DFT results

compound, symmetry, method, remark, highest optical phonon frequency at Γ [cm^-1]
Cu4Ni, I4/mmm, EAM (force field), without LO-TO splitting, 276